DFT results

crystal & system & method & remark & result \\
\hline
amorphous Bi58W18Nb12Ta12 oxide & - & r2SCAN+rVV10 & a learned potential made the glass & harmonic c$_{V}$ at 100 K 0.139 J g⁻¹ K⁻¹; harmonic c$_{V}$ at 150 K 0.187 J g⁻¹ K⁻¹; harmonic c$_{V}$ at 200 K 0.223 J g⁻¹ K⁻¹; harmonic c$_{V}$ at 250 K 0.250 J g⁻¹ K⁻¹; harmonic c$_{V}$ at room temperature 0.269 J g⁻¹ K⁻¹; harmonic c$_{V}$ at 400 K 0.295 J g⁻¹ K⁻¹ \\
glassy Se$_{0.52}$As$_{0.39}$Te$_{0.09}$ & - & r2SCAN+rVV10 & a learned potential made the glass; its conductivities tend to be high & Cahill-Watson-Pohl minimum thermal conductivity at room temperature 0.27 W/m·K; Cahill–Pohl κ$_{min}$ in the high-temperature limit 0.27 W/m·K; speed of sound (longitudinal) 2.24 km/s; transverse elastic wave velocity 1.19 km/s \\
melt-quenched amorphous Ni-Si (30 at.% Si, balance Ni) & - & r2SCAN & a learned potential made the glass & mass per unit volume 7.545 g/cm^3; ⟨CN⟩ 11.927; mean bond distance 2.468 angstrom; energy of formation from the elements -0.382 eV/atom \\
glassy Al$_{0.38}$Si$_{0.3}$Ta$_{0.25}$Y$_{0.07}$O$_{1.9}$ & - & r2SCAN & a learned potential made the glass & calculated bandgap energy with band tails included 3.917 eV \\
glassy O-Hf (33.3 at.% Hf, balance O) & O-site Cl (ClO), site mean, ε$_{F}$ = ε$_{VBM}$, chemical potentials taken from the total energies of the Cl$_{2}$ and O$_{2}$ molecules & HSE06 & this method failed its lab check; a learned potential made the glass & E$_{form}$ for charge state +1 -0.17 eV \\
glassy silicon-carbon-nitrogen-hydrogen (65 at.% Si, 6 at.% C, 7 at.% N and 22 at.% H, mass density 2.010 g cm⁻³) & - & r2SCAN+rVV10 & a learned potential made the glass; the alloy has partly unmixed & harmonic c$_{V}$ at 500 K 0.984 J g⁻¹ K⁻¹; harmonic c$_{V}$ at 600 K 1.03 J g⁻¹ K⁻¹ \\
amorphous Si55Al45 oxynitride with 39% N & - & r2SCAN & a learned potential made the glass & static dielectric constant 7.442 \\
glassy silicon-carbon-hydrogen (14 at.% Si, 71 at.% C and 15 at.% H, mass density 2.812 g cm⁻³) & - & r2SCAN+rVV10 & a learned potential made the glass; the glass is under strong stress & hydrostatic pressure 13.5 GPa \\
glassy Al$_{0.45}$Si$_{0.35}$Ti$_{0.13}$Ba$_{0.07}$O$_{1.7}$ & - & r2SCAN+rVV10 & a learned potential made the glass & optical dielectric constant 2.77; static dielectric constant 7.63 \\
glassy silicon-carbon-nitrogen-hydrogen (43 at.% Si, 21 at.% C, 27 at.% N and 9 at.% H, mass density 2.811 g cm⁻³) & - & r2SCAN+rVV10 & a learned potential made the glass; this method failed its lab check; its conductivities tend to be low & κ$_{AF}$ at 600 K 1.66 W/m·K \\
glassy O-Ga (40 at.% Ga, balance O) & Ti in an interstitial position (Ti$_{i}$), site-averaged, E$_{F}$ at the VBM, referenced to ω-Ti & r2SCAN & the same calculation in HSE06 failed its lab check; a learned potential made the glass; only 1 of 6 sites gave a value & E$_{form}$ for charge state 0 -0.44 eV \\
glassy Si$_{0.63}$Ta$_{0.37}$O$_{2.19}$ & - & a learned potential & - & density (d) 3.945 g/cm^3; number density of atoms 63.287 atoms/nm³; cation coordination number (average) 4.446 \\